DFT results

α-cristobalite SiO2(101) with 4.9 single silanols per nm², C atom (in C4H11O2Si; bonded to 3 H and C; one of 2 alike) of the adsorbed product of the step O-Si(OEt)3* → O-SiH(OEt)2* + MeCH=O (earlier: Si(OEt)4 binds at O-H and loses OEt as EtOH), coverage 0.61 per nm² by r2SCAN ΔSCF on r2SCAN+rVV10 geometries (remark: not checked against measurements; the product may have lower forms) -> core-level C 1s binding-energy shift relative to C bonded to 3 H and C in gaseous Si(OEt)4 0.14 eV, initial-state part of the C 1s shift (relative to C bonded to 3 H and C in gaseous Si(OEt)4) 0.68 eV, final-state (screening) part of the C 1s shift (relative to C bonded to 3 H and C in gaseous Si(OEt)4) -0.54 eV